Simulation summary

We ran PBE on TiVGe2 (space group R-3m) and found that its formation enthalpy is -0.19 eV atom⁻¹.
We ran r²SCAN on CaGe6N8 (space group Imm2, No. 44) and found that its crystal density is 4.775 g/cc, its average nearest-neighbor distance is 1.866 Å, its cell parameter a is 8.307 Å, its lattice parameter b is 9.670 Å, its cell length c is 5.090 Å and its average nearest-neighbor distance at the 2-coordinate Ca site is 2.381 Å.